Simulation summary

We ran TASK on defect complex V_O + 2 F near the heterointerface of an amorphous ZrO2 film on amorphous Al2O3 (0.1 Å into the a-Al2O3 from interface 1) (remark: one site in one model; a metastable level in HSE06; the glass itself may hold the carrier; a nearby site is lower; a lower state of another sort isn't counted; includes a wider rearrangement of the stack; involves a charge at which the stack's own anions bond to each other; its depth differs with its charge; the same calculation in HSE06 missed its lab check) and found that its (+2/+1) charge transition level above the VBM of amorphous ZrO2 is 0.09 eV.